Calculations on ScNbGe (#129) (no spin) with r2SCAN yield an enthalpy of formation of -0.71 eV/atom.
Calculations on zincblende HgSe (#216) with PBEsol yield an enthalpy of formation of -0.21 eV/atom. Experimentally, HgSe (F-43m) has a formation enthalpy of -59.413 kJ/mol (sphalerite, 298 K).
With r2SCAN, we obtain for Hf2Pd2Au (#63) an enthalpy of formation of -0.72 eV/atom.
With r²SCAN+U, we obtain for NaMnAsO4 (#62) an enthalpy of formation of -1.91 eV/atom.
Calculations on Mg8Au6Al (#148) with r2SCAN yield an enthalpy of formation of -0.54 eV/atom.
With r²SCAN+U, we obtain for Cs2VF6 (#63) an enthalpy of formation of -3.18 eV/atom.
With HSE06, we obtain for CuCd2GaTe4 (#82) an enthalpy of formation of -0.50 eV/atom.
With r2SCAN, we obtain for NaPt3Ga2 (#191) an enthalpy of formation of -0.64 eV/atom.
With r²SCAN+rVV10, we obtain for Ba2ZnP2 (#72) an enthalpy of formation of -1.11 eV/atom.
Calculations on Sr3Ta2O8 (#15) with r2SCAN yield an enthalpy of formation of -3.24 eV/atom.
Calculations on Nb2Mn3Si (#194) with r2SCAN yield an enthalpy of formation of -0.31 eV/atom.
With r²SCAN+rVV10, we obtain for ZnGe(PO4)2 (P3221) an enthalpy of formation of -2.14 eV/atom.
Calculations on Ti5VC6 (#12) with r2SCAN yield an enthalpy of formation of -0.91 eV/atom.
Calculations on Sc3Te4 (#65) with r2SCAN yield an enthalpy of formation of -1.43 eV/atom.
Calculations on CuAl5Se8 (F-43m) with HSEsol yield an enthalpy of formation of -0.95 eV/atom.
Calculations on Mn2SnS4 (#62) with r2SCAN yield an enthalpy of formation of -0.81 eV/atom.
With HSE06, we obtain for CaHf4N6 (Cmcm) an enthalpy of formation of -1.70 eV/atom.
With r²SCAN+rVV10, we obtain for Ni3GeS (#62) an enthalpy of formation of -0.20 eV/atom.
With r²SCAN+rVV10, we obtain for Sr4BiNTe (#129) an enthalpy of formation of -1.34 eV/atom.
Calculations on CaWO4 (#88) with r²SCAN+rVV10 yield an enthalpy of formation of -2.91 eV/atom. In experiments on it, the formation enthalpy is -2.8419 eV/atom (scheelite, 298.15 K).
With r2SCAN, we obtain for Ca2Ru3Ir2B4 (#69) an enthalpy of formation of -0.48 eV/atom.
With r2SCAN, we obtain for Li2PdAl (#216) an enthalpy of formation of -0.51 eV/atom.
With r2SCAN, we obtain for Re2AlSi3 (#99) an enthalpy of formation of -0.35 eV/atom.
With r2SCAN, we obtain for Ni2ZrGe (P21/c) an enthalpy of formation of -0.60 eV/atom.